## CsAsF4 [P21]
DFT-HSE06 results
calculated band gap Eg: 6.2 eV

## Cu2GeSe4Sr [Ama2, no. 40]
HSEsol results
calculated band gap Eg: 1.8 eV

## O4SnZr [Cmmm, no. 65]
DD-RSH-CAM with spin-orbit coupling results
calculated band gap Eg: 5.1 eV

## Mo2NbW3 [Imma, no. 74]
DFT-r2SCAN results
calculated band gap Eg: 0.0 eV